Computed values

a nickel(111)/zirconium nitride (001) (rock salt type) stack was studied in r2SCAN+rVV10, where its work of separation (WoS) equals 3.18 J m⁻², its min(W_sep, 2γ_metal) equals 3.18 J m⁻², its contact angle θ equals 73.4 deg and its film–substrate separation equals 2.26 Å. Im-3m Ta(110) on Pnma MoO3(100) was studied in r2SCAN+rVV10 (remark: this method failed a lab check: work of separation), where its work of interfacial separation equals 3.82 J m⁻². a R32 nickel subsulfide (10-11)/Fm-3m terbium nitride (100) junction was studied in r2SCAN+rVV10 (remark: this method failed a lab check: work of separation), where its work of interfacial separation equals 1.43 J m⁻². a Pm-3m cesium auride (110)/I23 Bi12GeO20(110) junction was studied in r2SCAN+rVV10, where its work of interfacial separation equals 0.880 J m⁻², its shortest interatomic distance across the interface equals 2.72 Å and its interface dipole potential step ΔV equals -1.45 eV. Within r2SCAN+rVV10, a Fm-3m lead selenide (100)/P-4m2 InGaP2(100) [zincblende (110)] junction is found to have a work of interfacial separation of 0.485 J m⁻², a shortest interatomic distance across the interface of 2.73 Å and an interface dipole potential step ΔV of -0.512 eV. a rhenium(0001)/Si-terminated lanthanum oxyorthosilicate (010) (X1 oxyorthosilicate type) stack was studied in r2SCAN+rVV10 (remark: this method failed a lab check: a work of adhesion's change between two substrates), where its work of separation (WoS) equals 1.11 J m⁻², its min(W_sep, 2γ_metal) equals 1.11 J m⁻² and its contact angle θ equals 131 deg. a Pm-3m Na3OCl(100)/P-4m2 InGaSb2(001) [zincblende (100)] junction was studied in r2SCAN+rVV10, where its work of interfacial separation equals 1.14 J m⁻², its shortest interatomic distance across the interface equals 1.86 Å and its interface dipole potential step ΔV equals -1.33 eV. Within r2SCAN+rVV10, Cmcm Pd3S(001) on Fm-3m Ir(110) is found to have a work of interfacial separation of 3.91 J m⁻², a shortest interatomic distance across the interface of 2.67 Å and a ΔΦ (film relative to the substrate) of -0.580 eV. F-43m InSb(110) on Fm-3m NaCl(100) was studied in r2SCAN+rVV10, where its work of interfacial separation equals 0.172 J m⁻², its shortest interatomic distance across the interface equals 3.32 Å and its interface dipole potential step ΔV equals 0.0656 eV. a P-4m2 InGaAs2(100) [zincblende (110)]/P4/nmm lithium hydroxide (001) junction was studied in r2SCAN+rVV10, where its work of interfacial separation equals 0.219 J m⁻², its shortest interatomic distance across the interface equals 2.45 Å and its interface dipole potential step ΔV equals 0.617 eV. Within r2SCAN+rVV10, Pnnm OsP2(101) on P-3m1 CaMg2As2(10-11) is found to have a work of interfacial separation of 1.17 J m⁻², a shortest interatomic distance across the interface of 2.42 Å and an interface dipole potential step ΔV of 1.73 eV. Fm-3m BaF2(111) on P63/mmc Li3P(0001), fit 2 was studied in r2SCAN+rVV10, where its work of interfacial separation equals 0.940 J m⁻², its shortest interatomic distance across the interface equals 1.80 Å and its interface dipole potential step ΔV equals -0.0101 eV. a Pm-3m thorium monotelluride (110)/Fm-3m copper(111) junction was studied in r2SCAN+rVV10, where its work of interfacial separation equals 2.27 J m⁻², its shortest interatomic distance across the interface equals 2.68 Å and its ΔΦ (film relative to the substrate) equals -2.28 eV. a Pm-3m Ca3SnO(110)/P-1 Te3SeO8(001) junction was studied in r2SCAN+rVV10, where its work of interfacial separation equals 1.30 J m⁻², its shortest interatomic distance across the interface equals 2.33 Å and its interface dipole potential step ΔV equals -1.25 eV. Within r2SCAN+rVV10, a Fm-3m gold(110)/I-42d zinc germanium arsenide (110) junction (remark: this method failed a lab check: work of separation) is found to have a work of interfacial separation of 1.46 J m⁻². P4/nmm WO3(001) on R-3m Sb2Te3(0001) was studied in r2SCAN+rVV10, where its work of interfacial separation equals 0.256 J m⁻², its shortest interatomic distance across the interface equals 3.02 Å and its interface dipole potential step ΔV equals 1.43 eV. Fm-3m TaC(100) on Pca21 HfO2(100) was studied in r2SCAN+rVV10 (remark: this method failed a lab check: work of separation), where its work of interfacial separation equals 2.01 J m⁻². Within r2SCAN+rVV10, a nickel monoaluminide (110)/N-terminated tantalum nitride (0001) (tungsten carbide structure) stack is found to have a work of separation (WoS) of 3.74 J m⁻², a min(W_sep, 2γ_metal) of 3.74 J m⁻², a contact angle θ of 29.5 deg and a film–substrate separation of 1.49 Å. an Im-3m lithium(100)/I4/mmm Mn2Au(110) junction was studied in r2SCAN+rVV10, where its work of interfacial separation equals 1.72 J m⁻², its shortest interatomic distance across the interface equals 2.54 Å and its ΔΦ (film relative to the substrate) equals -1.62 eV. an I41/amd titanium dioxide (112)/Fd-3m silicon(110) junction, coincidence cell 3 was studied in r2SCAN+rVV10, where its work of interfacial separation equals 1.59 J m⁻², its shortest interatomic distance across the interface equals 1.68 Å and its interface dipole potential step ΔV equals 0.146 eV. Within r2SCAN+rVV10, a Pm-3m niobium monoxide (100)/Fm-3m tantalum nitride (100) junction, coincidence cell 2 is found to have a work of interfacial separation of 3.27 J m⁻², a shortest interatomic distance across the interface of 2.02 Å and a ΔΦ (film relative to the substrate) of -0.156 eV. Within r2SCAN+rVV10, P63/mmc MnTe(0001) on F-43m GaAs(111)B is found to have a work of interfacial separation of 0.536 J m⁻², a shortest interatomic distance across the interface of 2.59 Å and an interface dipole potential step ΔV of -0.168 eV. P63/mmc Ti2AlN(0001) on F-43m SiGe(110) was studied in r2SCAN+rVV10 (remark: this method failed a lab check: work of separation), where its work of interfacial separation equals 3.84 J m⁻². a Fm-3m rubidium hydride (100)/F-43m cadmium selenide (110) junction was studied in r2SCAN+rVV10, where its work of interfacial separation equals 0.494 J m⁻², its shortest interatomic distance across the interface equals 1.82 Å and its interface dipole potential step ΔV equals -2.24 eV. a P-3m1 lanthanum oxide (0001)/I4/mmm Ba2HfS4(001) junction was studied in r2SCAN+rVV10, where its work of interfacial separation equals 0.723 J m⁻², its shortest interatomic distance across the interface equals 2.58 Å and its interface dipole potential step ΔV equals 0.294 eV. Within r2SCAN+rVV10, a Pnma nickel monosilicide (001)/Pnma dicalcium silicate (100) junction (remark: this method failed a lab check: work of separation) is found to have a work of interfacial separation of 1.37 J m⁻². a R-3m arsenic(0001)/P42/mnm iridium oxide (110) junction was studied in r2SCAN+rVV10, where its work of interfacial separation equals 1.18 J m⁻², its shortest interatomic distance across the interface equals 1.80 Å and its ΔΦ (film relative to the substrate) equals -1.77 eV. a P3m1 CuScS2(11-20)/Ibam Ba2ZnSb2(110) junction was studied in r2SCAN+rVV10, where its work of interfacial separation equals 0.774 J m⁻², its shortest interatomic distance across the interface equals 2.64 Å and its interface dipole potential step ΔV equals 1.48 eV. Within r2SCAN+rVV10, an I4/mcm thallium monoselenide (110)/Fd-3m silicon(100) junction is found to have a work of interfacial separation of 1.18 J m⁻², a shortest interatomic distance across the interface of 2.27 Å and an interface dipole potential step ΔV of -0.514 eV. Within r2SCAN+rVV10, I4/mmm Ca2ZnN2(001) on P4mm BaTiO3(100) is found to have a work of interfacial separation of 1.53 J m⁻², a shortest interatomic distance across the interface of 1.90 Å and an interface dipole potential step ΔV of -3.19 eV. Within r2SCAN+rVV10, a Fm-3m platinum(111)/P63/mmc Pm(0001) junction is found to have a work of interfacial separation of 4.79 J m⁻², a shortest interatomic distance across the interface of 2.65 Å and a ΔΦ (film relative to the substrate) of 2.53 eV. a P63mc cadmium sulfide (10-10)/Fm-3m strontium fluoride (111) junction was studied in r2SCAN+rVV10, where its work of interfacial separation equals 0.563 J m⁻², its shortest interatomic distance across the interface equals 2.33 Å and its interface dipole potential step ΔV equals 0.928 eV.